Simulation summary

Within DFT (r2SCAN), CuBaO2Br (Cmcm, #63) is found to have a shear modulus G of 20.1 GPa, a Young's modulus of 52.6 GPa, a ν of 0.31, a theoretical density of 4.74 g/cm³, a modulus of hydrostatic compression of 38.4 GPa and an AU of 1.8.

Pd2SbTe (P-6m2, #187) was studied in DFT (r2SCAN), where its shear modulus G equals 28.7 GPa, its Young's modulus equals 79.0 GPa, its ν equals 0.38, its theoretical density equals 9.03 g/cm³, its modulus of hydrostatic compression equals 109 GPa and its AU equals 0.26.

montebrasite (LiAlPO5H) was studied in DFT (r2SCAN), where its shear modulus G equals 82.0 GPa, its Young's modulus equals 199 GPa, its ν equals 0.21, its theoretical density equals 3.02 g/cm³, its modulus of hydrostatic compression equals 115 GPa and its AU equals 0.22. As measured, it has a density of 3 g/cm³ (montebrasite, calculated from X-ray cell).

Within DFT (r2SCAN), Zn2Rh (Cmcm, #63) is found to have a shear modulus G of 68.2 GPa, a Young's modulus of 179 GPa, a ν of 0.32, a theoretical density of 9.63 g/cm³, a modulus of hydrostatic compression of 161 GPa and an AU of 0.49.

Within DFT (r2SCAN), Co2Sn3 (P63/mmc) is found to have a shear modulus G of 52.4 GPa, a Young's modulus of 133 GPa, a ν of 0.27, a theoretical density of 8.35 g/cm³, a modulus of hydrostatic compression of 94.3 GPa and an AU of 0.24.

Within DFT (r2SCAN), Nb9O25P (C2, #5) is found to have a shear modulus G of 76.7 GPa, a Young's modulus of 200 GPa, a ν of 0.30, a theoretical density of 4.48 g/cm³, a modulus of hydrostatic compression of 168 GPa and an AU of 1.3.

Within r²SCAN+rVV10, GdCBr (C2/m, #12) is found to have a shear modulus G of 17.7 GPa, a Young's modulus of 45.0 GPa, a ν of 0.27, a theoretical density of 6.25 g/cm³, a modulus of hydrostatic compression of 30.3 GPa and an AU of 2.3.

Within r²SCAN+rVV10, C12H26N6O8 (P-1) is found to have a shear modulus G of 10.5 GPa, a Young's modulus of 27.6 GPa, a ν of 0.32, a theoretical density of 1.56 g/cm³, a modulus of hydrostatic compression of 17.9 GPa and an AU of 13.